DFT results

| Compound | Symmetry | Case | Method | Remark | Result |
|---|---|---|---|---|---|
| PS | #15 | at a pressure of 1 GPa | PET-MAD-S 1.6+D3(BJ) (machine-learned potential) | doubtful: it relaxed to a cell whose proportions differ from the given one's by over 8% | wavenumber of the lowest-lying optical phonon at the Brillouin zone centre (negative if imaginary) 19.45 cm-1 |
| Hf5TiS6 | P-62m | +2% biaxial strain in the (0001) plane | DFT-PBEsol | - | wavenumber of the lowest-lying optical phonon at the Brillouin zone centre (negative if imaginary) 121.9 cm-1 |
| Li2PtH6 | #225 | under biaxial strain of +1.2% in the (001) plane | DFT-PBEsol | - | wavenumber of the lowest-lying optical phonon at the Brillouin zone centre (negative if imaginary) 177.4 cm-1; mean clamped-ion dielectric constant 4.382; polarization-averaged long-wavelength refractive index 2.093; optical anisotropy Δn (ne − no) 0.001 |
| NaYAs2O7 | C2 | -2% uniaxial strain along [100] | DFT-PBEsol | - | wavenumber of the lowest-lying optical phonon at the Brillouin zone centre (negative if imaginary) 38.25 cm-1; mean clamped-ion dielectric constant 3.137; polarization-averaged long-wavelength refractive index 1.771 |
| Sc3Y2Al2N7 | #166 | - | PET-OMat-S (machine-learned potential) | - | wavenumber of the lowest-lying optical phonon at the Brillouin zone centre (negative if imaginary) 69.52 cm-1 |
| ScPtCu | #107 | - | PET-OMat-S (machine-learned potential) | - | wavenumber of the lowest-lying optical phonon at the Brillouin zone centre (negative if imaginary) 113.8 cm-1 |
| Pb3Se2Te | Imm2 | on the lattice of Hg3Se2Te | PET-MAD-S 1.6 (machine-learned potential) | - | wavenumber of the lowest-lying optical phonon at the Brillouin zone centre (negative if imaginary) 30.31 cm-1 |
| high-pressure clinoenstatite (MgSiO3) | - | - | hybrid DFT (HSE06) | - | wavenumber of the lowest-lying optical phonon at the Brillouin zone centre (negative if imaginary) 158.4 cm-1 |